## clean (001)-oriented monoclinic HfO₂ surface, surface O atom (bonded to 2 Hf; level with the adsorbate-free surface's top heavy atom) beside reacted Ta(NMe2)5 (split into C8H24N4Ta (on Hf and O) and C2H6N (on Hf)), coverage 0.95 per nm²
HSE06 ΔSCF on r²SCAN+rVV10 geometries results
remark: its lab check passed, but had no case like this; the surface is metastable, as it has a lower form; includes a rearrangement of the slab; other products may be lower
binding energy E_b of the oxygen 1s level with respect to the vacuum level of the surface without adsorbates (calibrated to one measured line): 534.87 eV
O 1s CLS relative to the substrate component: -1.18 eV